Simulation summary

At the r²SCAN+rVV10 level, a C atom (in C4H10O2Sb; bonded to 2 H, O and C; C-O 1.43 Å, C-C 1.51 Å) of the adsorbed product of the step O-H* + Sb(OEt)3 → O-Sb(OEt)2* + EtOH on hydroxylated α-cristobalite SiO2(101) (single silanols, 4.9 OH/nm²) (coverage 0.61 per nm²) (remark: the product may have lower forms) shows a min. C-H bond distance of 1.09 Å, a longest C–H bond length of 1.10 Å and a vertical position with respect to the top non-H surface atom prior to adsorption of 1.9 Å.
At the PBEsol on HSE06 geometries level, the Be_Ga–V_Ga center in GaN (gallium nitride) (charge -1, spin 3/2, about C1 symmetry, nucleus: Ga with 4 N at 1.93 to 1.96 Å, 4.75 Å from the atom with the most spin) (remark: the isotropic part lacks core polarization) shows a ⁶⁹Ga isotropic hyperfine coupling of -26.1 MHz and a b(⁶⁹Ga) (axial hf term, A∥ = a + 2b) of 0.47 MHz.
According to r²SCAN, C-site S near the boundary between SiO2 and polar-face 4H-SiC (1.2 Å into the 4H-SiC from interface 1, the Si face, (0001), of 4H-SiC against SiO2, at a site bonded to 4 Si, Fermi level at the VBM of 4H-SiC, against orthorhombic S8 and graphite) (remark: one site in one model; not checked against measurements) has an E_form(q = +2) of -0.67 eV, an E_form(q = +1) of 1.41 eV and an E_form(q = 0) of 3.56 eV.
At the HSE06 ΔSCF level, an O atom (bonded to 1 Zn at 1.93 Å and 2 In at 2.06 Å; 2.7 Å from the defect's centre; 2.8 Å into the amorphous InGaZnO4 from the interface) at a Ga vacancy with added H (charge -2; 1.1 Å into the amorphous InGaZnO4 from the interface) in a stack of amorphous SiO2 on amorphous InGaZnO4 (model 2) (remark: atoms' shifts narrowly missed their lab check; one small model of the interface; includes a wider rearrangement of the stack; atoms move off their sites) shows a defect-induced shift in the O 1s binding energy of the same atom of -0.67 eV.